First-principles data

Within HSE06 (relaxed in HSE06), substitutional N at the O site in amorphous InGaZnO4 quenched at 270 K/ps (on the oxygen site formerly bound to gallium at 1.84 Å, zinc at 1.98 and 2.15 Å and indium at 2.20 Å) (remark: a learned potential made the glass; not checked against measurements, and a related check on crystals missed; one site in one model) is found to have a V_O filling energy per ½N2 (charge 0 vacant, -1 occupied, εF at the CBM, negative if energy is released) of -0.20 eV and a V_O filling energy per ½N2 (charge +2 vacant, -1 occupied, εF at the CBM, negative if energy is released) of -1.03 eV.